First-principles data

| crystal | case | theory | remark | result |
|---|---|---|---|---|
| Nb-N scission by H3PO4 at an oxidized Nb nitride surface (aqueous, cluster model NbO(OH)2-NHNbO(OH)2) | explicit solvation by 3 further H2O, 1 mol dm⁻³ etchant, mechanism in which the metal first coordinates the new ligand | ωB97M-V/C-PCM//B3LYP-D4 | this method missed its lab check; the change with temperature is unreliable; the metal has fewer neighbors than in many solids, so may react far more easily than its film; the metal may hold too few waters; ωB97M-V's barriers on metals are below measured ones; forms with a further bridge, which can be much lower, were left out | log₁₀(k<sub>TST</sub>/s⁻¹) per bond (80 °C, [etchant] = 1 M) 8.5; log₁₀(k<sub>TST</sub>/s⁻¹) per bond (160 °C, [etchant] = 1 M) 9.3 |
| F⁻ attack on a MoO<sub>2</sub>(OH)-OMoO<sub>2</sub>OH cluster representing MoO<sub>3</sub> with Mo–O bond rupture in aqueous medium | 1 further explicit water, etchant at 1 mol/L, a path on which the metal first binds the new group | r2SCAN-D4/SMD//B3LYP-D4 | this method missed its lab check; the change with temperature is unreliable; the metal has fewer neighbors than in many solids, so may react far more easily than its film; the metal may hold too few waters; with so few waters the barrier may be far off; ωB97M-V's barriers on metals are below measured ones; forms with a further bridge, which can be much lower, were left out | log₁₀(k<sub>TST</sub>/s⁻¹) per bond (80 °C, [etchant] = 1 M) 9.0 |
| the aqueous cleavage of the Si-C bond of Si(OH)3-CH3 (a cluster model of a low-k organosilicate) by HF2⁻ | 4 further explicit waters, etchant at 1 mol/L, associative path | PBE0-D3(BJ)/SMD//B3LYP-D4 | this method missed its lab check; the change with temperature is unreliable | log₁₀(k<sub>TST</sub>/s⁻¹) per bond (80 °C, [etchant] = 1 M) -11.6 |
| Ge–Ge bond rupture on HF<sub>2</sub>⁻ attack in aqueous medium (germanium represented by the cluster Ge(GeH<sub>3</sub>)(OH)F–GeH<sub>3</sub>) | 3 further explicit waters, etchant at 1 mol/L, associative path | r2SCAN-D4/SMD//B3LYP-D4 | this method missed its lab check; the change with temperature is unreliable; ωB97M-V's barriers for Ge and SiGe are far above those from measured etch rates | log₁₀(k<sub>TST</sub>/s⁻¹) per bond (80 °C, [etchant] = 1 M) -6.0 |
| aqueous etching of the Si–O linkage of the cluster Si(OH)<sub>3</sub>-OB(OH)<sub>2</sub>, modelling borosilicate glass, by OH⁻ and N(CH<sub>3</sub>)<sub>4</sub>⁺ | 3 further explicit waters, etchant at 1 mol/L, its parts already together, associative path | LC-ωPBE-D3(BJ)/SMD//B3LYP-D4 | this method missed its lab check; the change with temperature is unreliable | decadic logarithm of the Eyring–Polanyi rate per bond in s⁻¹ at 80 °C with the pre-formed etchant complex at 1 mol dm⁻³ 4.2 |
| aqueous cleavage of the Si-O bond of Si(OSiH3)2(O⁻)-OSiH3 (a cluster model of SiO2 in an alkali) by HF2⁻ | 3 further explicit waters, etchant at 1 mol/L, associative path | PBE0-D3(BJ)/SMD//B3LYP-D4 | this method missed its lab check; the change with temperature is unreliable; continuum solvation is poor at so high a charge | log₁₀(k<sub>TST</sub>/s⁻¹) per bond (80 °C, [etchant] = 1 M) 3.6 |
| aqueous oxidation of the Si-Si bond of Si(OH)3-SiH2PH2 (a cluster model of phosphorus-doped silicon) by peracetic acid | 3 further explicit waters, etchant at 1 mol/L, multistep oxidation | PBE0-D3(BJ)/SMD//B3LYP-D4 | this method missed its lab check; the change with temperature is unreliable | log₁₀(k<sub>TST</sub>/s⁻¹) per bond (80 °C, [etchant] = 1 M) 0.0 |
| aqueous oxidation of the Si-P bond of Si(OH)3-PH2 (a cluster model of phosphorus-doped silicon) by H2O2 | 3 further explicit waters, etchant at 1 mol/L, multistep oxidation | r2SCAN-D4/SMD//B3LYP-D4 | this method missed its lab check; the change with temperature is unreliable; a lower path may exist | log₁₀(k<sub>TST</sub>/s⁻¹) per bond (80 °C, [etchant] = 1 M) 1.0 |
| H<sub>3</sub>PO<sub>4</sub>-aided attack of water that breaks the Ge–Ge bond of the Ge cluster model GeH<sub>2</sub>(OH)-GeH<sub>3</sub> in the aqueous phase | 3 further explicit waters, etchant at 1 mol/L, direct path with no adduct | r2SCAN-D4/SMD//B3LYP-D4 | this method missed its lab check; the change with temperature is unreliable; ωB97M-V's barriers for Ge and SiGe are far above those from measured etch rates | log₁₀(k<sub>TST</sub>/s⁻¹) per bond (80 °C, [etchant] = 1 M) -10.2; log₁₀(k<sub>TST</sub>/s⁻¹) per bond (160 °C, [etchant] = 1 M) -7.8 |
| Si–Si bond oxidation in Si(SiH<sub>3</sub>)(OH)<sub>2</sub>-SiH<sub>3</sub> (Si cluster model) by aqueous HO<sub>2</sub>⁻ | 1 further explicit water, etchant at 1 mol/L, multistep oxidation | ωB97M-V/C-PCM//B3LYP-D4 | this method missed its lab check; the change with temperature is unreliable; rough, as its top isn't a saddle; with so few waters the barrier may be far off | log₁₀(k<sub>TST</sub>/s⁻¹) per bond (80 °C, [etchant] = 1 M) 9.8 |
| aqueous HO<sub>2</sub>⁻ oxidizing the Si-Si bond of the SiGe model cluster SiF<sub>3</sub>-Si(GeH<sub>3</sub>)<sub>3</sub> | 3 further explicit waters, etchant at 1 mol/L, multistep oxidation | LC-ωPBE-D3(BJ)/SMD//B3LYP-D4 | this method missed its lab check; the change with temperature is unreliable; another path, with a much lower barrier, may be taken instead | log₁₀(k<sub>TST</sub>/s⁻¹) per bond (80 °C, [etchant] = 1 M) 4.3 |
| Hf–O bond cleavage in Hf(OH)<sub>3</sub>-OHf(OH)<sub>3</sub> (HfO<sub>2</sub> cluster model) by HO<sub>2</sub>⁻ in aqueous solution with the anion's O–O bond left intact | 3 further explicit waters, etchant at 1 mol/L, a path on which the metal first binds the new group | ωB97M-V/C-PCM//B3LYP-D4 | this method missed its lab check; the change with temperature is unreliable; the metal has fewer neighbors than in many solids, so may react far more easily than its film; the metal may hold too few waters; ωB97M-V's barriers on metals are below measured ones; forms with a further bridge, which can be much lower, were left out | log₁₀(k<sub>TST</sub>/s⁻¹) per bond (80 °C, [etchant] = 1 M) 5.7 |
| solution-phase oxidation by ClO⁻ of the Ge–Si linkage in Ge(SiH<sub>3</sub>)<sub>2</sub>(OH)–SiH<sub>3</sub> (a cluster mimicking SiGe, with water as solvent) | 3 further explicit waters, etchant at 1 mol/L, multistep oxidation | PBE0-D3(BJ)/SMD//B3LYP-D4 | this method missed its lab check; the change with temperature is unreliable; only the oxidant's O transfer was searched, and its Cl transfer may be much faster; ωB97M-V's barriers for Ge and SiGe are far above those from measured etch rates | log₁₀(k<sub>TST</sub>/s⁻¹) per bond (80 °C, [etchant] = 1 M) 5.3 |
| the aqueous cleavage of the Zn-O bond of Zn(OH)(H2O)2-OGa(OH)2(H2O) (a cluster model of an oxide of In, Ga, Zn or Sn, such as IGZO or ITO) by HF | 3 further explicit waters, etchant at 1 mol/L, a path on which the metal first binds the new group | ωB97M-V/C-PCM//B3LYP-D4 | this method missed its lab check; the change with temperature is unreliable; the metal has fewer neighbors than in many solids, so may react far more easily than its film; the metal may hold too few waters; ωB97M-V's barriers on metals are below measured ones; forms with a further bridge, which can be much lower, were left out | log₁₀(k<sub>TST</sub>/s⁻¹) per bond (80 °C, [etchant] = 1 M) 7.5 |
| cleavage of the Ge-Ge linkage in the Ge cluster model GeH(GeH<sub>3</sub>)<sub>2</sub>-GeH<sub>3</sub> by aqueous F⁻ together with NH<sub>4</sub>⁺ | 3 further explicit waters, etchant at 1 mol/L, its parts already together, direct path with no adduct | r2SCAN-D4/SMD//B3LYP-D4 | this method missed its lab check; the change with temperature is unreliable; ωB97M-V's barriers for Ge and SiGe are far above those from measured etch rates | decadic logarithm of the Eyring–Polanyi rate per bond in s⁻¹ at 80 °C with the pre-formed etchant complex at 1 mol dm⁻³ -10.8 |
| aqueous Si-Br bond breaking on post-halogen-etch Si (Si(SiH<sub>3</sub>)<sub>3</sub>-Br cluster) with HF as the attacking species | 1 further explicit water, etchant at 1 mol/L, associative path | ωB97M-V/C-PCM//B3LYP-D4 | this method missed its lab check; the change with temperature is unreliable | log₁₀(k<sub>TST</sub>/s⁻¹) per bond (80 °C, [etchant] = 1 M) 4.8 |
| breaking of the Si-O bond in a cluster model of SiO<sub>2</sub>, Si(OSiH<sub>3</sub>)(OH)<sub>2</sub>-OSiH<sub>3</sub>, on reaction with OH⁻ in the aqueous phase | 6 further explicit waters, etchant at 1 mol/L, associative path | ωB97M-V/C-PCM//B3LYP-D4 | this method missed its lab check; the change with temperature is unreliable | log₁₀(k<sub>TST</sub>/s⁻¹) per bond (80 °C, [etchant] = 1 M) 3.3 |
| Si-C bond oxidation by H<sub>2</sub>O<sub>2</sub>(aq) (low-k organosilicate, cluster model Si(OSiH<sub>3</sub>)(OH)<sub>2</sub>-CH<sub>3</sub>) | 3 further explicit waters, etchant at 1 mol/L, multistep oxidation | LC-ωPBE-D3(BJ)/SMD//B3LYP-D4 | this method missed its lab check; the change with temperature is unreliable | log₁₀(k<sub>TST</sub>/s⁻¹) per bond (80 °C, [etchant] = 1 M) -17.7 |
| Ge–H bond cleavage in GeH<sub>3</sub>-H by NH<sub>2</sub>O⁻ in aqueous solution | 3 further explicit waters, etchant at 1 mol/L, direct path with no adduct | PBE0-D3(BJ)/SMD//B3LYP-D4 | this method missed its lab check; the change with temperature is unreliable; a lower path may exist; ωB97M-V's barriers for Ge and SiGe are far above those from measured etch rates | log₁₀(k<sub>TST</sub>/s⁻¹) per bond (80 °C, [etchant] = 1 M) -6.4 |
| the aqueous cleavage of the Si-Ge bond of SiF3-Ge(GeH3)3 (a cluster model of SiGe) by HF2⁻ | 3 further explicit waters, etchant at 1 mol/L, associative path | ωB97M-V/C-PCM//B3LYP-D4 | this method missed its lab check; the change with temperature is unreliable; rough, as its top isn't a saddle; ωB97M-V's barriers for Ge and SiGe are far above those from measured etch rates | log₁₀(k<sub>TST</sub>/s⁻¹) per bond (80 °C, [etchant] = 1 M) 5.2 |
| the aqueous cleavage of the Si-O bond of Si(OH)2F-OSiH3 (a cluster model of SiO2) by HF2⁻ | 2 further explicit waters, etchant at 1 mol/L, associative path | r2SCAN-D4/SMD//B3LYP-D4 | this method missed its lab check; the change with temperature is unreliable; rough, as its top isn't a saddle | log₁₀(k<sub>TST</sub>/s⁻¹) per bond (80 °C, [etchant] = 1 M) 8.0 |
| aq. Br<sub>2</sub> oxidation of GaCl<sub>2</sub>(H<sub>2</sub>O)-NH<sub>2</sub> (Ga-N bond, GaN cluster model) | 3 further explicit waters, etchant at 1 mol/L, multistep oxidation | r2SCAN-D4/SMD//B3LYP-D4 | this method missed its lab check; the change with temperature is unreliable; a lower path may exist; rough, as its top isn't a saddle; the metal has fewer neighbors than in many solids, so may react far more easily than its film; the metal may hold too few waters; ωB97M-V's barriers on metals are below measured ones | log₁₀(k<sub>TST</sub>/s⁻¹) per bond (80 °C, [etchant] = 1 M) -2.1 |
| H<sub>3</sub>O⁺-assisted cleavage of the Si–N bond of Si(NHSiH<sub>3</sub>)<sub>2</sub>(NH<sub>2</sub>)-NH<sub>2</sub> (a Si3N4 model cluster) by HF in water | 3 further explicit waters, etchant at 1 mol/L, its parts already together, associative path | ωB97M-V/SMD//B3LYP-D4 | this method missed its lab check; rough, as its top isn't a saddle; ωB97M-V's Si-N barriers are far below those from measured etch rates | decadic logarithm of the Eyring–Polanyi rate per bond in s⁻¹ at 25 °C with the pre-formed etchant complex at 1 mol dm⁻³ 6.8 |
| SiH(SiH<sub>3</sub>)F-SiH<sub>3</sub> + OH⁻ + N(CH<sub>3</sub>)<sub>4</sub>⁺ (aqueous Si–Si cleavage, Si cluster model) | 3 further explicit waters, etchant at 1 mol/L, its parts already together, associative path | PBE0-D3(BJ)/SMD//B3LYP-D4 | this method missed its lab check; the change with temperature is unreliable | decadic logarithm of the Eyring–Polanyi rate per bond in s⁻¹ at 80 °C with the pre-formed etchant complex at 1 mol dm⁻³ 7.0 |